First-principles data

Crystal; Case; Theory; Remark; Smallest of the lattice parameters a, b and c [Å]; Intermediate lattice parameter [Å]; Largest lattice constant [Å]; Cell volume divided by the number of formula units [Å³]; Maximum displacement from an ideal lattice site [Å]
α-PbO2-type TiO2 with 1 P for Ti and 1 N for O in 8 formula units; lowest arrangement found, stress-free, space group P1; r²SCAN+rVV10; "not checked against measurements; the α-PbO2-type cell's phonons weren't tested"; 4.520; 4.783; 5.589; 30.21; 0.45
brookite TiO2 with 1 Al for Ti and 1 Cl for O in 8 formula units; most stable arrangement identified, P1 cell fully relaxed at 0 GPa; r²SCAN+rVV10; "not checked against measurements; the brookite cell's phonons weren't tested"; 5.114; 5.547; 9.257; 32.74; 0.42